Calculated properties

| compound | symmetry | case | functional | remark | result |
|---|---|---|---|---|---|
| YSc2Te4 | - | (001) film, about 13 Å thick (on the ordered crystal's own axes), with Se for the outermost Te | DFT-PBEsol | - | mean NN distance 2.710 Å; vertical height h between the lowest and highest atoms 11.77 Å; distance from a substituent to the closest unsubstituted atom of the slab 2.424 Å |
| P3Pd3Sr2 | Immm | - | PET-OMat-S (machine-learned potential) | - | GH 42.26 GPa; VRH-averaged elastic modulus E 109.5 GPa; ν_VRH 0.296 |
| anti-K2NiF4-type Br2K4O | - | (100) surface plane, film thickness 12.8 Å | HSEsol+SOC | - | calculated energy band gap 2.08 eV |
| Mg7PTe8 | P1 | intermediate pair | hybrid DFT (HSE06) | doubtful: a label or description may not fit the structure that was computed | energy change ΔE on forming the pair from isolated defects -0.856 eV |
| BaCoFeP2 | I-4m2 | neutral iron-site vacancy, 25-atom supercell | vdW-DF2 | - | electronic density of states near the Fermi level (within about 0.4 eV) 0.696 states/eV per atom |
| HfPd6Zn5 | Cmmm | (010) surface plane, film thickness 6.0 Å | hybrid DFT (HSE06) | - | calculated energy band gap 0.00 eV |
| Pb3SnS4 | P21/m | (010) surface, 8.3 Å film | HSEsol | - | ionization potential (IP) 5.09 eV |
| Pt2SSe | P-4m2 | neutral sulfur-site vacancy, 32-atom simulation cell, with respect to the elemental phases | DFT (r2SCAN) | - | E_form 3.94 eV |
| Cd3Se2Te | Fdd2 | - | hybrid DFT (HSE06) | - | calculated largest gap near EF 1.415 eV; calculated energy of the lowest unoccupied state relative to the highest occupied state 1.415 eV |
| Au2BaCa2 | Cmc21 | lanthanum incorporated on the barium sublattice, substituted fraction x = 1/6 | DFT (r2SCAN) | - | a-axis lattice constant 4.315 Å; unit cell dimension b 14.78 Å; c-axis length 9.796 Å; ⟨d⟩ from the doped site to its 18 NNs 3.926 Å; lattice volume change on a per-atom basis -1.436 % |
| BaO | - | (10-10)-oriented slab, about 8 Å thick, with calcium in place of the outermost barium | hybrid DFT (HSE06) | - | electron affinity (EA) 1.66 eV |
| Al3N2Y9 | P-3m1 | neutral nitrogen self-interstitial, 28-atom supercell | hybrid DFT (HSE06) | - | electronic density of states near the Fermi level (within about 0.4 eV) 0.474 states/eV per atom |